DFT results

Li5Te2I in P3m1
functional: HSEsol
formation energy from the elements: -1.19 eV/atom

rubidium manganese iodide (Rb2MnI4) in P21/m
functional: r2SCAN+U
formation energy from the elements: -1.37 eV/atom

potassium sodium iron chloride (K3NaFeCl6) in P21/m
functional: r2SCAN+U
formation energy from the elements: -1.84 eV/atom

scandium titanium selenide (ScTi3Se8) in P-3m1
functional: r2SCAN
formation energy from the elements: -1.34 eV/atom

lithium manganese telluride (Li2Mn3Te4) in I-42m
functional: r2SCAN+rVV10
formation energy from the elements: -0.75 eV/atom

intermetallic Th2Co7 in R-3m
functional: r2SCAN
formation energy from the elements: -0.04 eV/atom

Pt3Si2S6 in R-3m
functional: r2SCAN+rVV10
formation energy from the elements: -0.42 eV/atom

Sr2MnCrO6 in Fm-3m
functional: r2SCAN+U
formation energy from the elements: -2.57 eV/atom

barium titanium technetium oxide (Ba3TiTc2O9) in P63/mmc
functional: r2SCAN
formation energy from the elements: -2.75 eV/atom

intermetallic NaCaAu2 in Cmcm
functional: PBE
formation energy from the elements: -0.55 eV/atom

manganese niobium oxide (MnNb2O6) in R3
functional: r2SCAN+U
formation energy from the elements: -2.78 eV/atom

lithium manganese oxide (Li2Mn3O7) in C2/m
functional: r2SCAN+U
formation energy from the elements: -1.98 eV/atom